First-principles data

Ca5Ag5Zn2 (space group C2/m) by r2SCAN => luminous transmittance T_lum for a 10 nm thin film 43 %, width of the hyperbolic region 0.00 eV, avg. Im ε_inter for λ from 800 to 2500 nm 38
Mn2Pd4Cu3 (space group C2/m, #12) by r2SCAN => largest magnetic moment from the spin density integrated over an atomic sphere 4.08 μ_B